* Cl-covered Si(110), reaction Si2H6(g) + Cl* → SiH3* + SiH3Cl(g) (exchange with a surface group; the two bonds swap partners) at a surface Si atom, 1.25 nm² cell: rev-vdW-DF2//r2SCAN+rVV10 (remark: not checked against measurements; includes the strain of a crowded layer) adsorption energy prior to reaction, negative for binding -0.27 eV, reaction energy with both reactants and products at infinite separation -0.28 eV
* hydroxylated α-cristobalite SiO2(101) with 4.9 single silanols per nm², reaction O-SiMe2(NMe2)* + H2 → O-SiHMe2* + HNMe2 (co-reactant's ligand exchange; following O-H* + SiMe2(NMe2)2 → O-SiMe2(NMe2)* + HNMe2; the grafted Si is bonded to one O of the surface), in-plane supercell area 1.63 nm²: HSE06-D3(BJ)//r2SCAN+rVV10 (remark: not checked against measurements) adsorption energy prior to reaction, negative for binding -0.09 eV, reaction energy with both reactants and products at infinite separation 0.87 eV, energy of the adsorbed products relative to the separated reactants, before desorption 0.61 eV, ΔE_des of the gaseous product 0.26 eV